DFT (r2SCAN) predicts that Ni$_{5}$Pt$_{6}$Al (C2/m, no. 12) has a mean Bader basin volume (Ni) of 10.0 Å³, a mean Bader basin volume (Pt) of 17.4 Å³ and a mean Bader basin volume (Al) of 4.7 Å³.
DFT (r2SCAN) gives Y$_{2}$PtGa$_{10}$ (I4/mmm, no. 139) an interband ε2 (3 eV) of 20 and an interband ε2 (5 eV) of 6.9.
hybrid DFT (HSE06) predicts that C3H7N2O4PS (P21/c) has a calculated least direct gap of 4.76 eV and a calculated band gap with spin-orbit coupling of 4.76 eV.
r2SCAN+rVV10 predicts that C$_{16}$H$_{14}$CuIN$_{2}$S$_{3}$ (P-1, no. 2) has a mean Bader charge (N) of -1.33 e, a mean Bader charge (H) of 0.08 e, a mean Bader charge (Cu) of 0.57 e, a mean Bader charge (C) of 0.06 e, a mean Bader charge (S) of 0.19 e and a mean Bader charge (I) of -0.57 e.
DFT (r2SCAN) gives Pd$_{5}$Ag$_{2}$ (R-3m, no. 166) a plasma frequency of 4.34 eV, a rms Fermi velocity of 3.46 ×10⁵ m/s, a resistivity times mean free path of 12.4 ×10⁻¹⁶ Ω m², a lowest plasma frequency of 4.02 eV, a highest plasma frequency of 4.91 eV and a resistivity times mean free path along best axis of 11.9 ×10⁻¹⁶ Ω m².
DFT (r2SCAN) gives ZrMnAs (P-62m, no. 189) an electrons per atom (filled shells, Zr 4d) of 3.3, a band centre from the Fermi level (filled shells, Zr 4d) of -2.60 eV, an electrons per atom (filled shells, Mn 3d) of 5.7, a band centre from the Fermi level (filled shells, Mn 3d) of -2.69 eV, an electrons per atom (filled shells, As 4s) of 1.5 and a band centre from the Fermi level (filled shells, As 4s) of -12.45 eV.
GW (G0W0@r2SCAN) gives GeAs$_{2}$O$_{7}$ (P-1, no. 2) a calculated band gap of 5.9 eV.
DFT (r2SCAN) predicts that Hf$_{3}$Pd$_{2}$Si$_{4}$ (C2/m, no. 12) has a colour CIELAB (L*) of 76, a colour CIELAB (a*) of 0.00, a colour CIELAB (b*) of 3 and a colour CIELAB (C*) of 3.
r2SCAN+rVV10 predicts that La$_{4}$N$_{2}$Se$_{3}$ (C2/c, no. 15) has an electron mass (at 44° from a) of 0.75 m_e, an electron mass (at 44° from the normal to the ab plane) of 0.78 m_e and an electron mass (along b) of 4.9 m_e.
DFT (r2SCAN) predicts that K5Bi2F12 (C2/m) has a field gradient Vzz (Bi) of 15.6 ×10²¹ V/m², a field gradient's asymmetry (Bi) of 0.78, a quadrupole coupling size (Bi) of 160 MHz and a highest NQR line (Bi) of 25.2 MHz.
r2SCAN+rVV10 predicts that MgZrBi$_{2}$ (P4/mmm, no. 123) has an absorption of a small sphere in water (400 to 700 nm) of 15 μm²/μm³ and an absorption of a small sphere in water (700 to 1350 nm) of 5.2 μm²/μm³.
r2SCAN+rVV10 gives BaAu$_{2}$As$_{4}$ (Fddd, no. 70) a calculated band gap of 0.4 eV.
DFT (r2SCAN) gives Ni3ZnAl2 (P4/mmm) a shear modulus of 66.4 GPa, a Young's modulus of 177 GPa, a Poisson ratio of 0.33, a density of 7.00 g/cm³, a hydrostatic bulk modulus of 174 GPa and a universal anisotropy index of 4.5.
DFT (r2SCAN) gives TmOs$_{2}$Si$_{2}$ (I4/mmm, no. 139) a volume of 16 Å³/atom.
r2SCAN+U gives Sr$_{7}$CaMnTi$_{7}$O$_{24}$ (R3m, no. 160) a field gradient Vzz (Ca) of -0.13 ×10²¹ V/m², a field gradient's asymmetry (Ca) of 0.00, a quadrupole coupling size (Ca) of 0.128 MHz, a highest NQR line (Ca) of 0.027 MHz, a field gradient Vzz (Mn) of -0.103 ×10²¹ V/m² and a field gradient's asymmetry (Mn) of 0.00.
DFT (r2SCAN) gives LaAu$_{8}$Zn$_{4}$ (I4/mmm, no. 139) a calculated band gap of 0.0 eV.